Calculated properties

- wurtzite AlN (P6₃mc, #186), osmium-for-aluminum substitution, charge 0, spin 1/2, about Cs symmetry, nucleus: Al with 4 N at 1.89 to 1.92 Å, 3.3 Å from the atom with the most spin, mean of 2 alike: HSE06 (remark: the isotropic part lacks core polarization) smallest-magnitude principal value of the ²⁷Al hyperfine tensor 3.09 MHz, intermediate-magnitude principal component of A(²⁷Al) 3.40 MHz, largest-magnitude principal value of the ²⁷Al hyperfine tensor 4.82 MHz